CsZnInCl4 (Pnma) was studied in r2SCAN+rVV10, where its density ρ equals 3.66 g cm⁻³, its energy relative to the most stable decomposition products equals -1 meV/atom and its E_coh equals 3.10 eV per atom. Ca2CuZn2P3 (P6_3/mmc, no. 194) was studied in r2SCAN+rVV10, where its density ρ equals 4.12 g cm⁻³ and its E_coh equals 3.73 eV per atom.